Calculated properties

Q: What does r2SCAN give for the (10-10) face of Co-Pd-Sn compound CoPdSn2 [P-3m1, no. 164] (film thickness 3.4 Å)?
A: The net spin moment is 0.44 μB/atom.

Q: What does DD-r²SCANH give for Bi6MoO12 (bismuth molybdenum oxide) [R-3, no. 148]?
A: The calculated widest band gap in the vicinity of the Fermi level is 3.171 eV and the calculated occupied-unoccupied gap is 3.171 eV.

Q: What does PBEsol give for the neutral Mo vacancy in Mo-Pd-Au compound MoPd2Au2 [P-3m1, no. 164] (cell size N_atoms = 35)?
A: The near-Fermi-level density of states (DOS, window half-width ≈ 0.4 eV) is 0.603 states/eV per atom.

Q: What does vdW-DF give for the (001) face of Sc4In2O (scandium indium oxide) [I4/mmm, no. 139] (film thickness 22.6 Å) (remark: doubtful)?
A: The WF is 3.08 eV.

Task: estimate the r2SCAN result for the neutral O vacancy (site 3 of 3) in double perovskite MoLa2LiO6 (cell size N_atoms = 40) (remark: doubtful: two programs disagree under PBEsol).
Answer: max. atomic spin moment ms 1.200 μB

Task: estimate the HSE06 result for Sr2NF(001) [Fd-3m, no. 227] (film thickness 13.2 Å).
Answer: average nearest-neighbour interatomic distance 2.558 Å, z_max − z_min of the slab's atomic positions 10.73 Å and separation of the closest pair of atoms 2.468 Å

Q: What does HSE06 give for the (11-20) face of Li-Ba-Bi compound LiBaBi [P63/mmc, no. 194] (film thickness 12.4 Å)?
A: The ionisation energy is 3.50 eV.

Task: estimate the r²SCAN+SOC result for Cd substituting for Hg in HgZn2Se3 (mercury zinc selenide) [Cc, no. 9] (site fraction 1/6).
Answer: calculated widest band gap in the vicinity of the Fermi level 0.844 eV and calculated occupied-unoccupied gap 0.844 eV

Task: estimate the MVS result for the (100) surface of Hf3Se [I-4] (10.8 Å film).
Answer: calculated energy gap 0.00 eV

Q: What does SevenNet-l3i5 (machine-learned potential) give for Cl substituting for O (6-fold site) in Sr6NbO8 (strontium niobium oxide) [I4/mmm, no. 139] (site fraction 1/16)?
A: The substitution energy is 3.89 eV.

Q: What does PET-MAD-S 1.6 (machine-learned potential) give for the neutral B vacancy in MgRh3B (magnesium rhodium boride) [Pm-3m, no. 221] (35 atoms per supercell, pure elements as reference)?
A: The formation energy is 0.84 eV.

Q: What does r2SCAN give for the Ru-Rh-Co compound RuRh2Co [R-3m, no. 166]?
A: The E_f is 0.07 eV per atom.

Task: estimate the r2SCAN result for Au substituting for Ag (site 3 of 3) in Ag-Al compound AgAl [P3m1, no. 156] (8.33% Au substitution).
Answer: unit-cell parameter a 2.933 Å, unit-cell edge length c 13.31 Å, average nearest-neighbor distance at the 12-coordinate dopant site 2.883 Å and change in average atomic volume 0.014 %

Task: estimate the LDA result for WTiTaZrC4 [Cm, no. 8] (remark: doubtful: it includes the strain energy of another functional's geometry).
Answer: E_f -0.64 eV per atom

Task: estimate the PBEsol result for S substituting for F (6-fold site) in K2ZnF4 (potassium zinc fluoride) [I4/mmm, no. 139] (site fraction 1/20).
Answer: net μ_spin per cell 1 μB and max. atomic spin moment ms 0.564 μB

Task: estimate the r²SCAN+SOC result for a neutral Sn vacancy (next to 2 Ca, 2 Mg and 8 Sn) in CaMgSn6 [P4/mmm] (32-atom cell, from the pure elements) (remark: doubtful: it includes the strain energy of another functional's geometry).
Answer: formation energy 0.23 eV